Computed values

According to WC, magnesium orthogermanate in Cmc2_1 (remark: doubtful: it includes the strain energy of another functional's geometry) has a formation energy of -2.32 eV per atom.